Calculations on C₂H₂Cl₂Cu₂N₃ [Pnna] with r²SCAN+rVV10 yield a C11 of 50.1 GPa, a C12 of 23.4 GPa, a C13 of 25.2 GPa, a C22 of 51.7 GPa, a C23 of 24.2 GPa and a C33 of 68.5 GPa.

With r²SCAN+U, we obtain for maricite-type NaFePO₄ a C11 of 176 GPa, a C12 of 57.0 GPa, a C13 of 70.7 GPa, a C22 of 159 GPa, a C23 of 52.2 GPa and a C33 of 163 GPa.

Calculations on Zr₃VFe₄ [P4/mmm] with r2SCAN meta-GGA yield a C11 of 208 GPa, a C12 of 56.6 GPa, a C13 of 60.4 GPa, a C33 of 200 GPa, a C44 of 37.8 GPa and a C66 of 48.0 GPa.

Calculations on Hf₃Fe₄P₄ [Immm] with r2SCAN meta-GGA yield a C11 of 266 GPa, a C12 of 144 GPa, a C13 of 121 GPa, a C22 of 222 GPa, a C23 of 82.8 GPa and a C33 of 349 GPa.

Calculations on LaMg5 [P6/mmm] with r2SCAN meta-GGA yield a C11 of 68.0 GPa, a C12 of 24.9 GPa, a C13 of 20.5 GPa, a C33 of 81.9 GPa and a C44 of 31.9 GPa.

With r2SCAN meta-GGA, we obtain for AgScS2 [P3m1] a C11 of 114 GPa, a C12 of 47.1 GPa, a C13 of 55.3 GPa, a C33 of 123 GPa, a C44 of 10.2 GPa and a C14 of 0.1 GPa.

With r²SCAN+rVV10, we obtain for CuMg₂InSe₄ [Cm] a C44 of 16.6 GPa, a C55 of 21.6 GPa, a C66 of 15.7 GPa, a C15 of 4.1 GPa, a C25 of -3.2 GPa and a C35 of -2.7 GPa.

Calculations on CaCuGeO₄·H₂O [P2₁/c] with r2SCAN meta-GGA yield a C11 of 129 GPa, a C12 of 51.9 GPa, a C13 of 54.3 GPa, a C22 of 132 GPa, a C23 of 62.0 GPa and a C33 of 176 GPa.

With r2SCAN meta-GGA, we obtain for Hf₂MnCo [P4/mmm] a C11 of 267 GPa, a C12 of 133 GPa, a C13 of 94.5 GPa, a C33 of 304 GPa, a C44 of 66.1 GPa and a C66 of 106 GPa.

With r2SCAN meta-GGA, we obtain for Pt₄GaSi₃ [Pm] a C11 of 284 GPa, a C12 of 146 GPa, a C13 of 120 GPa, a C22 of 245 GPa, a C23 of 153 GPa and a C33 of 293 GPa.

With r²SCAN+U, we obtain for FeGeO₃ [C2/c] a C46 of 5.3 GPa.

With r2SCAN meta-GGA, we obtain for MgCu2In2 [Pmmn] a C44 of 44.5 GPa, a C55 of 46.2 GPa and a C66 of 29.7 GPa.

Calculations on Ba₃Al₄O₉ [P1̄] with r2SCAN meta-GGA yield a C45 of -0.9 GPa, a C46 of -1.4 GPa and a C56 of 6.7 GPa.

With r2SCAN meta-GGA, we obtain for BaAu₃In₄ [P4/mmm] a C11 of 99.0 GPa, a C12 of 37.7 GPa, a C13 of 55.3 GPa, a C33 of 95.5 GPa, a C44 of 26.1 GPa and a C66 of 19.1 GPa.

With r2SCAN meta-GGA, we obtain for BaSr2ZnO4 [Cmcm] a C44 of 36.0 GPa, a C55 of 48.2 GPa and a C66 of 47.0 GPa.

With r2SCAN meta-GGA, we obtain for Ba₈IrPd₃ [C222] a C44 of 7.6 GPa, a C55 of 8.1 GPa and a C66 of 7.3 GPa.

Calculations on Sr3Zn3Ga [C2/m] with r2SCAN meta-GGA yield a C11 of 47.8 GPa, a C12 of 25.1 GPa, a C13 of 15.6 GPa, a C22 of 59.3 GPa, a C23 of 21.0 GPa and a C33 of 54.4 GPa.

Calculations on V2O3F3 [P1] with r²SCAN+U yield a C45 of -2.0 GPa, a C46 of 4.9 GPa and a C56 of -15.3 GPa.

With r²SCAN+U, we obtain for SrCrF₅ [C2/c] a C11 of 163 GPa, a C12 of 20.0 GPa, a C13 of 52.7 GPa, a C22 of 120 GPa, a C23 of 48.2 GPa and a C33 of 108 GPa.

Calculations on YbOs₂Al₁₀ [Cmcm] with r2SCAN meta-GGA yield a C11 of 235 GPa, a C12 of 63.6 GPa, a C13 of 68.8 GPa, a C22 of 279 GPa, a C23 of 63.8 GPa and a C33 of 233 GPa.

Calculations on Mg₂Mn₁₂P₇ [P6̄] with r2SCAN meta-GGA yield a C11 of 194 GPa, a C12 of 58.7 GPa, a C13 of 58.4 GPa, a C33 of 164 GPa and a C44 of 78.5 GPa.

With r2SCAN meta-GGA, we obtain for Ti5MoZn4 [P4/mmm] a C11 of 170 GPa, a C12 of 114 GPa, a C13 of 99.0 GPa, a C33 of 161 GPa, a C44 of 62.2 GPa and a C66 of 94.4 GPa.

Calculations on Y2GeO5 [C2/c] with r2SCAN meta-GGA yield a C46 of 14.8 GPa.

Calculations on K₂HgCl₄·H₂O [Pbam] with r2SCAN meta-GGA yield a C11 of 29.1 GPa, a C12 of 11.8 GPa, a C13 of 12.2 GPa, a C22 of 35.8 GPa, a C23 of 14.1 GPa and a C33 of 24.7 GPa.